DFT results

Calculations on a defect pair of a vacancy on the oxygen sublattice and a substitutional titanium impurity at the hafnium site in polar orthorhombic hafnium dioxide (space group Pca21) (charge +1, spin 1/2, on the O site with 4 Hf at a mean 2.18 Å, about C1 symmetry, nucleus: Ti with 6 O at 1.91 to 2.30 Å, part of the defect and with the most spin) with DD-PBE0 on HSE06 geometries (remark: the electron may be partly the host's own) yield a net spin on the atom (in its Voronoi cell) of 0.858 electrons.